DFT results

Calculations on GeSi2N4 in P21/m (+2.4% uniaxial strain along [001]) with GGA-PBE yield a volume of 11.4 Å³ per atom.
With rev-vdW-DF2, we obtain for trigonal IrOS in P3m1, #156 a volume of 14.4 Å³ per atom.
With SevenNet-l3i5 (machine-learned potential), we obtain for BaSrHf2O6 in P4/mmm (P4/mmm order with 33% unlike pairs) a volume of 14.5 Å³ per atom.
With PET-OMat-S (machine-learned potential), we obtain for tetragonal PbTiO₂S in P4/mmm, #123 a volume of 15.7 Å³ per atom.